Simulation summary

DFT-r2SCAN run on InGaZnO4 quenched into the amorphous state at 270 K ps⁻¹, O atom (bonded to 2 In and 1 Zn; to 2 In and 2 Zn without the defect; 2.90 Å from the defect) at interstitial H (charge +1; as a hydroxyl; nearest metals In at 2.7 Å, Zn at 2.8 Å, In at 2.8 Å, In at 3.1 Å and In at 3.1 Å) (remark: not checked against measurements; a learned potential made the glass; includes a lasting rearrangement of the glass; without the cell's charged background, about 0.2 eV higher per unit of positive charge; with the core hole its sign may differ) finished: initial-state oxygen 1s core-electron binding energy minus its mean value in the film without defects = -0.14 eV, initial-state O 1s core-level shift (CLS) from the same atom's binding energy in the pristine structure = -0.51 eV